| compound | system | theory | shortest phosphorus bond at the most stable domain-wall position [Å] | Bader charge of P at its most stable site at the domain wall [e] | minimum P bond length in the lower-energy domain [Å] | Bader charge of P in its preferred domain [e] |
|---|---|---|---|---|---|---|
| P on the N site at the 180° domain boundary on the (21-30) plane in wurtzite GaN | IDB* domain wall, kink-to-kink distance 2½ cells, step carried by the kinks already present, charge state q = 0, planar defect density of 1 per 87 Å² of wall | r²SCAN+rVV10 | 2.20 | -1.12 | 2.20 | -1.11 |